orthorhombic Ti2CoNiSi2 (Amm2, orthorhombic), biaxially strained by +3% in the (010) plane / PBEsol / cell length a: 7.539 Å / unit cell dimension b: 10.15 Å / c: 6.175 Å / mass per unit volume: 5.681 g/cc / mean nearest-neighbour distance: 2.400 Å / shortest center-to-vertex distance in the Co coordination polyhedron: 2.287 Å